DFT results

SiGe [R-3m], -1.5% biaxial strain in the (0001) plane | WC | volume: 20.9 Å³ per atom
MgSc3Mn2 intermetallic [P4/mmm] | HSE06 (remark: doubtful: it relaxed to a cell whose proportions differ from the given one's by over 8%) | density of states N(E) averaged over approximately EF ± 0.2 eV: 0.656 states/eV per atom | DOS spin polarization near EF: -3.49 % | Hill-averaged shear modulus GH: 40.63 GPa | Hill Young's modulus EH: 98.75 GPa | elastic stiffness constant C11: 92.50 GPa | elastic stiffness constant C12: 38.49 GPa
BaAg3Sn intermetallic [Fmm2] | optB86b-vdW | density of states N(E) averaged over approximately EF ± 0.4 eV: 0.445 states/eV per atom
KLiF2 [C2/m] | PBEsol+D3(BJ) (remark: doubtful: the cell and its end members may not have kept one structure) | energy of mixing ΔE_mix (reference states: KF and LiF, both in space group Fm-3m): 114.0 meV/atom